When a sheet of Ga4Te2SeS is calculated with r2SCAN+D3(BJ), the EA is 3.86 eV.
We ran PET-OMat-S+D3(BJ) (machine-learned potential) on a neutral S vacancy (site 1 of 3) in Mo2S3Te in P2/m (24-atom cell, from the pure elements) and found that its defect formation enthalpy ΔHf is 3.71 eV.
We ran HISS on a Cd2Zn3S2Se3(11-20) slab in R3m (slab thickness = 8.0 Å) and found that its calculated bandgap energy is 3.11 eV.
When intermetallic MnPd10 in C2/m is calculated with r2SCAN, the density of states N(E) averaged over approximately EF ± 0.4 eV is 1.097 states/eV per atom, the spin polarization near EF is -22.61 % and the largest single-site spin moment (m_max) is 4.261 Bohr magnetons.
We ran r2SCAN+rVV10 on a sheet of HPbOI in C2/m (3 layers) and found that its VBM depth below vacuum is 6.00 eV.
We ran PBEsol on a neutral S vacancy (next to 1 Hg and 3 Zn) in HgZn2S2Se in R3m (24-atom cell, from the pure elements) and found that its defect formation enthalpy ΔHf is 2.15 eV.
When a neutral Mn vacancy in Heusler Co2MnGa in Fm-3m (32-atom cell, from the pure elements) is calculated with PBEsol, the defect formation enthalpy ΔHf is 2.54 eV.
When an intermetallic VMo(111) slab in Fd-3m (slab thickness = 10.5 Å) is calculated with r2SCAN, the density of states N(E) averaged over approximately EF ± 0.2 eV is 0.972 states/eV per atom.
We ran HSE06 on Hf incorporated on the Sn sublattice (3-fold site) in SnSTe in R3m (substitution level 1/8) (remark: doubtful: it includes the strain energy of another functional's geometry) and found that its substitutional energy is -2.85 eV.
We ran HSE06 on Li4Ti4Pt4AlGa3 in I4mm and found that its calculated bandgap energy is 0.00 eV.
We ran HSE06 on the (100) surface of FePd2Ni5 in I4/mmm (3.6 Å film) and found that its magnetic moment is 1.09 μB per atom.
When the (001) surface of LaBiO4 in C2/c (6.2 Å film) is calculated with BLYP (remark: doubtful: it includes the strain energy of another functional's geometry), the specific surface energy is 0.73 J/m2.
When intermetallic La3TiBi5 in P63/mcm is calculated with PBEsol (remark: doubtful), the density of states N(E) averaged over approximately EF ± 0.4 eV is 0.444 states/eV per atom.
We ran PET-OMat-S (machine-learned potential) on a neutral Cr vacancy in CrRh7 in Fm-3m (32-atom cell, Rh-rich) and found that its defect formation enthalpy ΔHf is 1.16 eV.
We ran PBEsol on an intermetallic EuHg(110) slab in Pm-3m (slab thickness = 8.1 Å) and found that its spin polarization near EF is 49.29 % and its largest single-site spin moment (m_max) is 6.928 Bohr magnetons.
We ran HSE06 on Te incorporated on the W sublattice (6-fold site) in triclinic La2W2O9 (substitution level 1/4) and found that its calculated width of the largest electronic gap close to EF is 4.602 eV and its calculated energy separation between the highest filled and lowest empty states is 4.602 eV.
When Nb incorporated on the Ti sublattice (site 2 of 2) in Zr2Ti3VC6 (zirconium titanium vanadium carbide) in P4/mmm (substitution level 1/12) is calculated with PET-OMAD-S (machine-learned potential), the substitutional energy is -0.04 eV.
When a SbP5(001) slab in P21/m (slab thickness = 16.3 Å) is calculated with r2SCAN, the density of states N(E) averaged over approximately EF ± 0.2 eV is 0.055 states/eV per atom.
When Zn4Se2STe in I-42m is calculated with r2SCAN, the second-order elastic constant C33 is 90.04 GPa, the second-order elastic constant C44 is 42.65 GPa, the maximum zone-centre phonon frequency ω_max of the modelled cell is 294.6 cm⁻¹, the polycrystalline Poisson's ratio ν (Hill average) is 0.294, the longitudinal sound velocity vl (polycrystalline) is 4.496 km/s and the transverse acoustic velocity vT in polycrystalline form is 2.428 km/s.
When an intermetallic LaIrAuAl5(010) slab in Imm2 (slab thickness = 11.0 Å) is calculated with BLYP, the calculated bandgap energy is 0.00 eV.
We ran SevenNet-l3i5 (machine-learned potential) on Ni substituting for Zn (14-fold site) in LaPd4Zn8 in C2/m (1 in 16) and found that its substitutional energy is 0.39 eV.
When a neutral Nb vacancy (site 3 of 5) in Ta2Nb9 in C2/m (33-atom cell, Nb-rich) is calculated with PBEsol, the defect formation enthalpy ΔHf is 3.05 eV.
We ran r2SCAN on CsKSiH6 in F-43m and found that its volume is 15.5 Å³/atom.
We ran PET-OMAD-S (machine-learned potential) on a neutral Pd monovacancy (site 2 of 4) in intermetallic Mg2TiPd9 in P4/mmm (pure-element reservoirs, 48-atom supercell) and found that its defect formation enthalpy ΔHf is 1.39 eV.